Computed values

Q: What does HSE give for Bi₂RhSe₄Br (C2/m)?
A: The computed layer band gap is 1.84 eV.